DFT results

## c-silicon, complex formed by a substitutional Au impurity and a substitutional Bi impurity (AuSi–BiSi), charge -1, spin 1/2, about C1 symmetry, nucleus: Au with 3 Si at 2.35 to 2.38 Å and 1 Bi at 2.78 Å, part of the defect, 2.38 Å from the atom with the most spin
PBEsol on HSE06 geometries results
remark: transition-metal guests' couplings missed their lab check; the orbital term is left out, and may be large
isotropic hyperfine parameter a for ¹⁹⁷Au: -13.8 MHz
b(¹⁹⁷Au) (A∥ = A_iso + 2b): 15.1 MHz